DFT results

CuTiS2 (P-3m1) by WC → average DOS within approximately ±0.2 eV of the Fermi level 0.606 states/eV per atom, average Fermi velocity 3.473 10⁵ m/s